Computed values

formula & symmetry & method & average volume per atom [Å³ per atom] \\
\hline
CdB4Ge & Pmmm & GGA-PBE & 10.9 \\